Calculations on the (11-20) facet of LaBaNO (space group #160) (11.3 Å film) with r²SCAN yield a CBM depth below vacuum of 0.95 eV.